Within B3LYP-D4/C-PCM, the third intermediate in the aqueous cleavage of the Si-N bond of Si(NH2)(OH)2-NHSiH3 (a cluster model of silicon nitride) by HF (3 further explicit waters, etchant at 1 mol/L, associative path; at this point: adduct) is found to have a Si-N distance (bond to the leaving group) of 2.041 Å, a Si-F distance (new bond) of 1.650 Å and an angle between the new bond and the bond to the leaving group of 85 degrees.
the first intermediate in the aqueous cleavage of the Si-N bond of Si(OPO(OH)2)(OH)2-NHSiH3 (a cluster model of nitride in phosphoric acid) by F⁻ (3 further explicit waters, etchant at 1 mol/L, associative path; at this point: adduct) was studied in B3LYP-D4/C-PCM, where its Si-N distance (bond to the leaving group) equals 1.747 Å, its Si-F distance (new bond) equals 1.712 Å and its angle between the new bond and the bond to the leaving group equals 92 degrees.
Within B3LYP-D4/C-PCM, the fourth intermediate in the aqueous cleavage of the Si-N bond of Si(NHSiH3)2F-NHSiH3 (a cluster model of silicon nitride) by water (helped by H2PO4⁻) (3 further explicit waters, etchant at 1 mol/L, associative path; at this point: adduct) is found to have a Si-N distance (bond to the leaving group) of 1.990 Å, a Si-O distance (new bond) of 1.696 Å and an angle between the new bond and the bond to the leaving group of 85 degrees.
the product complex of the gas-phase silylation Nb((CH3)3CN)(N(CH3)2)3 + Si2H6 → Nb((CH3)3CN)(N(CH3)2)2(SiH3) + SiH3N(CH3)2 (singlet spin state) was studied in ωB97X-D3(BJ), where its Si-N distance (bond that the reaction forms) equals 1.79 Å and its Si-N Mayer bond order (bond that the reaction forms) equals 0.86.